amorphous-phase InGaZnO4, O atom (bonded to 2 In, 1 Ga and 1 Zn; 2.61 Å from the defect) at an O vacancy holding one H (charge -1; as H on metal; the missing O was bonded to 3 In and 1 Ga; nearest metals In at 1.6 Å, In at 1.8 Å, In at 2.2 Å, Zn at 3.5 Å and Ga at 3.6 Å) | r2SCAN (remark: not checked against measurements; a learned potential made the glass; metals trap two of the electrons, and in HSE06 such forms are almost never as stable as charge +1; without the cell's charged background, about 0.2 eV higher per unit of positive charge; with the core hole its sign may differ) | initial-state O 1s binding-energy shift (relative to its element's mean in the defect-free film): 0.06 eV | initial-state O 1s binding-energy shift (relative to the same atom without the defect): 0.01 eV